Calculated properties

Within r²SCAN on HSE06 geometries, lithium at the zinc position in monoclinic IGZO (InGaZnO<sub>4</sub>) (P2/m) (Ga and Zn ordered in rows, charge +1, spin 1, about C1 symmetry) is found to have a combined contribution of all gallium atoms to the net spin magnetisation of -0.04 electrons, a combined contribution of all indium atoms to the net spin magnetisation of -0.01 electrons, a combined contribution of all lithium atoms to the net spin magnetisation of -0.01 electrons, a combined contribution of all oxygen atoms to the net spin magnetisation of 2.00 electrons and a combined contribution of all zinc atoms to the net spin magnetisation of 0.06 electrons. Within DD-PBE0 on HSE06 geometries, a defect pair of a vacant gallium site and germanium at the gallium position in wurtzite gallium nitride (charge state -1, total spin 1/2, point group approx. Cs) is found to have a combined contribution of all gallium atoms to the net spin magnetisation of -0.01 electrons, a combined contribution of all germanium atoms to the net spin magnetisation of 0.00 electrons and a combined contribution of all nitrogen atoms to the net spin magnetisation of 1.01 electrons. P on O's site in β-Ga2O3 (C2/m) (charge +2, spin 1/2, on the O site with 3 Ga at a mean 1.91 Å, about C1 symmetry) was studied in PBEsol on HSE06 geometries (remark: this charge is never the stable one), where its combined contribution of all gallium atoms to the net spin magnetisation equals 0.10 electrons, its combined contribution of all oxygen atoms to the net spin magnetisation equals 0.37 electrons and its combined contribution of all phosphorus atoms to the net spin magnetisation equals 0.53 electrons.